- bare (110)-oriented molybdenum surface, C atom (in C8H10O2Ru; bonded to 2 H, C and Ru; one of 2 alike) of the adsorbed product of the step Ru(dmbd)(CO)3 → Ru(dmbd)(CO)2* + CO* (dmbd = 2,3-dimethylbutadiene), adsorbate coverage of 0.89 per nm²: RPBE ΔSCF on r2SCAN+rVV10 geometries (remark: not checked against measurements; the product may have lower forms) core-level C 1s binding-energy shift (relative to C bonded to 2 H, C and Ru in gaseous Ru(dmbd)(CO)3, after adding the adsorbate-free surface's work function) -1.66 eV
- amorphous In-Ga mixed oxide with a molar In-to-Ga ratio of 1:2, O atom (bonded to 1 In and 2 Ga; 3.06 Å from the defect) at an O vacancy (charge +2; the missing O was bonded to 1 In and 2 Ga; nearest metals Ga at 2.1 Å, In at 2.1 Å, Ga at 2.2 Å, Ga at 2.6 Å and Ga at 3.4 Å): HSE06 on r2SCAN geometries (remark: such values missed their lab check; a learned potential made the glass; includes a lasting rearrangement of the glass) ¹⁷O quadrupole coupling C_Q (eQV_zz/h) 5.17 MHz
- gaseous Ru(CO)3(NCMe), name: (acetonitrile)tricarbonylruthenium: PBE0-D3(BJ)//ωB97X-D3(BJ) (remark: not checked against measurements) ionization energy without geometry relaxation 7.34 eV, adiabatic ionisation energy 6.52 eV, vertical electron affinity 0.50 eV, electron affinity (adiabatic) 0.78 eV, negative-ion vertical detachment energy 1.34 eV
- wurtzite GaN with Y on 33.3% of the cation sites, (0001) film at +1% biaxial strain, one quasi-random Ga32Y16N48 cell: r2SCAN+rVV10 (remark: not checked against measurements) thickness-mode electromechanical coupling coefficient kt² 12.5 %
- SiO2 on Si0.75Ge0.25(001) strained to Si, Si dangling bond (backed by two Si and one Ge, a model of the Pb1 centre) near the interface, 1.0 Å into the Si0.75Ge0.25 from interface 1, total charge 0, reaction: Si• + HF → Si-F + H: HISS (remark: one path at one site in one model; a route with other bond changes is lower; an end point may not be fully relaxed; more than one step, with one saddle converged; not checked against measurements) reverse energy barrier 1.48 eV
- the gas-phase reaction ZrMeCl3 → ZrMeCl2 + Cl: a collision-limit estimate on CCSD(T)//PBE0-D3(BJ) (remark: not checked against measurements) upper limit of log10 k∞ (k∞ in s⁻¹) at 200 °C -36.8, upper limit of log10 k∞ (k∞ in s⁻¹) at 300 °C -27.3, upper limit of log10 k∞ (k∞ in s⁻¹) at 400 °C -20.7
- pre-reaction complex for the gas-phase abstraction reaction AlH(CH₃)₂ + OH → Al(CH₃)₂ + H₂O, total electron spin 1/2: ωB97M-V//ωB97X-D3(BJ) (remark: not checked against measurements) ΔH(298 K) relative to separated reactants -218.5 kJ mol⁻¹
- an N dangling bond (backed by two Si) near the interface of Si3N4 on the polar faces of Al0.25Ga0.75N, 2.7 Å into the amorphous Si3N4 from interface 1, the metal face, (0001), of Al0.25Ga0.75N against Si3N4, total charge 0, reaction: N• + H2 → N-H + H: LC-ωPBE (remark: one path at one site in one model; the dangling bond's spin starts on another atom; the released atom ends up bonded, not free; not checked against measurements) reaction energy -1.78 eV
- AlN(0001) surface terminated by NH₂ on three quarters of the top Al and by NH₃ on the remaining quarter, reaction N-H* + Ru(EtCp)2 → N-Ru(EtCp)* + EtCpH (Ru(EtCp)2 = bis(ethylcyclopentadienyl)ruthenium), 1.00 nm² periodic slab model: optB88-vdW//r2SCAN+rVV10 (remark: r2SCAN+rVV10 missed its lab check on barriers; a lower path may exist; crowded by its periodic images; the polar slab has an unscreened field) barrier height measured from the adsorbed state 3.41 eV
- *ScHBr₂ → *ScBr₂ + *H on the Al/Sc-terminated Al₃Sc(111) facet: harmonic transition-state theory on RPBE//rev-vdW-DF2 log10 k_fwd (s⁻¹) at 200 °C 11.8, log10 k_fwd (s⁻¹) at 300 °C 12.0, log10 k_fwd (s⁻¹) at 400 °C 12.2, lg(k_rev/s⁻¹) at 300 °C, site-normalised, unit coverages 10.9
- In/Ta co-doped tetragonal HfO₂ (P42/nmc) with 12.5% In and 12.5% Ta on the cation sites, fully relaxed Hf₂₄In₄Ta₄O₆₄ supercell, one special quasi-random structure: HSE06 on r2SCAN+rVV10 geometries (remark: the same calculation in r2SCAN+rVV10 missed its lab check; the tetragonal cell is distorted, and is tetragonal only on average) energy referenced to the polar Pca21 structure 49.6 meV per formula unit
- amorphous layers of HfO₂ and SiO₂ between TiN(001) contacts with 1.7 × 10¹⁴ cm⁻² of additional oxygen, O atom (bonded to 3 Hf at 2.05 to 2.25 Å; 2.9 Å from the defect's centre; 4.3 Å into the amorphous HfO2 from the electrode's outer plane) at interstitial O (2.0 Å into the amorphous HfO2 from the electrode's outer plane) in a stack: r²SCAN (remark: one small model of the interface; includes a wider rearrangement of the stack; atoms move off their sites) ground-state Bader charge of O -1.34 e, core-hole-induced increase in on-site electron occupation for bands within about 1 eV of EF 0.00
- GaP (gallium(III) phosphide), O interstitial, -2 charge state, 1 × 10²⁰ defects per cm³, excluding phonon scattering by free carriers: HSE06 (partly with r2SCAN force constants) + T-matrix and Boltzmann transport (remark: the same calculation in r2SCAN missed its lab check on dopants that give free carriers; the defect's scattering is probably a little low) 300 K lattice thermal conductivity with phonon MFPs boundary-limited to 20 nm 5.82 W m⁻¹ K⁻¹, 300 K lattice thermal conductivity with phonon MFPs boundary-limited to 100 nm 11.7 W m⁻¹ K⁻¹, 300 K lattice thermal conductivity with phonon MFPs boundary-limited to 1000 nm 22.7 W m⁻¹ K⁻¹
- La-substituted wurtzite Al₀.₇₅Sc₀.₂₅N (16.7% cation-site substitution), stress-free, Al₂₈Sc₁₂La₈N₄₈ SQS supercell, one configuration, monodomain: r2SCAN+rVV10 (remark: not checked against measurements) elastic stiffness constant C11 219 GPa, elastic stiffness constant C12 130 GPa, elastic stiffness constant C13 115 GPa, elastic stiffness constant C33 215 GPa, elastic stiffness constant C44 65 GPa
- rutile stannic oxide, O monovacancy paired with a Sn monovacancy, charge -2, atom: Sn with 5 O at 1.93 to 2.10 Å, 2.3 Å from the defect: r2SCAN ΔSCF (remark: such values missed their lab check, which had only other elements) Sn 3d core-level binding energy shift from the defect-free crystal -0.41 eV, initial-state contribution to the Sn 3d core-level shift relative to the perfect crystal -0.33 eV, final-state contribution to the Sn 3d core-level shift relative to the perfect crystal -0.08 eV
- orthorhombic ZrO₂ (zirconium dioxide) (space group Pca2₁, No. 29), N interstitial, μi = μi(pure element) for every species: HSE (remark: a lower state may be missing; not checked against measurements) midgap formation energy 4.57 eV, ground-state defect charge for EF − EV = Eg/2 0.00 e, formation energy at the VBM for charge state +3 -0.94 eV, formation energy at the VBM for charge state +1 2.30 eV, formation energy at the VBM for charge state 0 4.57 eV, formation energy at the VBM for charge state -1 7.41 eV
- gaseous ReMe4, name: tetramethylrhenium: ωB97X-D3(BJ) Re–C interatomic distance (central atom to ligand) 2.051 Å, smallest C–Re–C valence angle 108 °, widest angle at rhenium between two Re–C bonds 110 °
- K atom dissolved interstitially in amorphous La₂O₃, charge state q = +1, arithmetic mean over cells: HSE06 on r2SCAN geometries (remark: not checked against measurements; a learned potential made the glass; a lower path may be missing; a saddle is unconfirmed) overall barrier to travel 10 Å from the most stable position 3.24 eV
- Si(100)-(2×1):H with one H per dimer atom, reaction Si-H* + PH3 → Si-PH2* + H2, 1.18 nm² periodic slab model: r2SCAN+rVV10 H-H separation at the saddle point (bond formed in the reaction) 1.28 Å, dTS(P–Si) of the bond formed in the reaction 2.34 Å, Si–H separation at the saddle point for the bond that breaks 1.80 Å, P–H separation at the saddle point for the bond that breaks 1.54 Å, TS imaginary frequency (lower bound) 1369 cm-1
- fluorinated monoclinic HfO₂(-111) with 18.3 × 10¹⁴ F atoms/cm², one impact of a neutral 50 eV Ar atom, target at 0 K, bombarded at normal incidence, line of incidence 1.14 Å from F (1.0 Å above the surface) and 1.30 Å from Hf (0.5 Å deep), depth zero at the highest host atom, negative on the vacuum side: r2SCAN molecular dynamics (remark: one trajectory, not a mean) ΔE_pot(t = 27.4 fs) 21.88 eV, ΔE_pot(t = 28.3 fs) 22.55 eV, ΔE_pot(t = 45.5 fs) 26.53 eV, ΔE_pot(t = 114.2 fs) 28.41 eV, ΔE_pot(t = 239.1 fs) 25.34 eV, ΔE_pot(t = 323.1 fs) 20.45 eV
- ε1-copper germanide, r2SCAN-optimized geometry with lattice parameters a < c < b: PBEsol + Boltzmann transport with a constant mean free path (remark: not checked against measurements) orbital contribution to the transverse MR ratio (3-axis avg., B·λ = 100 T·nm) 2.3 %, orbital contribution to the transverse MR ratio (3-axis avg., B·λ = 1000 T·nm) 43 %, longitudinal orbital magnetoresistance Δρ/ρ at Bℓ = 100 T nm, averaged over three axes 1.2 %, longitudinal orbital magnetoresistance Δρ/ρ at Bℓ = 1000 T nm, averaged over three axes 21 %
- gas-phase dissociative electron attachment e⁻ + CuCp(PMe3) → Cu(PMe3)⁻ (as loosely held pieces) + Cp: B2GP-PLYP-D3(BJ)//ωB97X-D3(BJ) (remark: not checked against measurements) 0 K thermochemical limit for the reaction 3.46 eV
- bare Cu(111), reaction EtOH → C2H5O* + H* (by C-H scission; EtOH = ethanol), 0.88 nm² cell, gas at 10 Pa: transition-state theory on rev-vdW-DF2//r2SCAN+rVV10 (remark: this method missed its lab check on sticking probabilities; with estimated vibrations) log10[k(250 °C)/s⁻¹] for the adsorbed precursor state reacting 1.6
- isolated neutral Se–Kr atom pair, lowest state found, φ defined by V(r) = (Z_1Z_2e²/4πε_0r)φ(r): scalar-relativistic r2SCAN (remark: not checked against measurements) Coulomb screening function at an internuclear distance of 3.5 Å -9.43e-07
- amorphous GeS₂ network, one Ar atom, min.-energy site, 1 cell, d(center–nearest atom) = 3.01 Å in pristine glass, min. contact d(Ar···S) = 3.46 Å: PBE0-D3(BJ) on r2SCAN+rVV10 geometries (remark: not checked against measurements; a learned potential made the glass) incorporation energy relative to the isolated gas species (negative if bound) -0.11 eV
- gas-phase dissociative ionization e⁻ + PO(OMe)2 → PO(OMe) + OCH3⁺ (rearranged) + 2 e⁻: PBE0-D3(BJ)//ωB97X-D3(BJ) (remark: not checked against measurements) 0 K thermochemical limit for the reaction 9.25 eV
- the reaction SiH2CH2CHCH2* → SiHCH2CHCH2* + H* on Ni/Si-terminated NiSi(111): rev-vdW-DF2 (remark: the barrier may be too low, as DFT didn't follow the whole path) silicon-hydrogen distance in the activated complex (bond being broken) 2.33 Å, ν‡ (magnitude of the imaginary frequency, fixed slab) 538 cm-1, net QTAIM charge on the adsorbate in the transition state -1.03 e, zero-point energy correction to the forward activation energy -0.08 eV
- amorphous mixed oxide of indium, gallium and zinc in the atomic proportions 4:1:1, O atom (bonded to 3 In and 1 Ga; 2.54 Å from the defect) at an O vacancy holding one H (charge +1; as H on metal; the missing O was bonded to 2 In and 1 Ga; nearest metals In at 2.0 Å, In at 2.2 Å, Ga at 2.9 Å, In at 3.3 Å and In at 3.9 Å): r²SCAN (remark: such values missed their lab check; a learned potential made the glass; includes a lasting rearrangement of the glass) ¹⁷O quadrupole coupling C_Q (eQV_zz/h) 2.21 MHz, EFG asymmetry parameter η 0.49
- AlAs (aluminum arsenide), Mo-for-Al substitution, defect conc. 1E20/cm3, q = +1, 2 unpaired e⁻, excl. free-carrier scattering: PBEsol (partly with r2SCAN force constants) + T-matrix and Boltzmann transport (remark: the same calculation in r2SCAN missed its lab check on dopants that give free carriers; the defect's scattering is probably a little low; leaves out scattering by the defect's spin or reorientation) mean phonon-defect scattering rate τ⁻¹ at a frequency of 0.5 THz 0.035 ns⁻¹, mean phonon-defect scattering rate τ⁻¹ at a frequency of 1 THz 0.71 ns⁻¹, mean phonon-defect scattering rate τ⁻¹ at a frequency of 1.5 THz 6.7 ns⁻¹, mean phonon-defect scattering rate τ⁻¹ at a frequency of 2 THz 84 ns⁻¹, mean phonon-defect scattering rate τ⁻¹ at a frequency of 3 THz 55 ns⁻¹, mean phonon-defect scattering rate τ⁻¹ at a frequency of 4 THz 52 ns⁻¹
- the reactant complex of the gas-phase oxidative addition Pt(CH3)2(CO) + HCl → PtH(CH3)2Cl(CO), singlet: ωB97X-D3(BJ) ΔS with respect to the free reactants at 298 K and 1 bar -136.4 J/(mol K), Hirshfeld group charge Q of the atoms originating from the first reactant -0.17 e
- Ge_Al at the 180° (10-10) domain wall in wurtzite AlN, zigzag inversion domain wall IDB*, defect charge +1, one defect in every 185 Å² of wall plane, wall held planar throughout its motion: HSE06 on r2SCAN+rVV10 geometries (remark: not checked against measurements; uncorrected for its images' field, which can attract the wall) ΔE‡ of the domain-wall step through the defect, easier direction 5.967 eV, harder-direction activation barrier for a domain-wall step across the defect 6.101 eV, overall energy barrier for the domain wall to pass the defect, easier direction 6.081 eV, overall migration barrier of the domain wall past the defect in the harder direction 6.101 eV
- the gas-phase reaction SiCl(CH3)3 + cyclo[OSiH2OSiH2] → Si(CH3)3(OSiH2OSiH2Cl), second reactant: a molecular model of a siloxane ring of two Si; surface modeled: silica: ωB97X-D3(BJ) Hirshfeld charge on the less positive Si at the reaction site in the product 0.43 e, Hirshfeld charge on the more positive Si at the reaction site in the product 0.45 e